Calculations on Mn2Fe2PdCo (P2/m) with optPBE-vdW yield a mean atomic volume of 13.0 Å³/atom.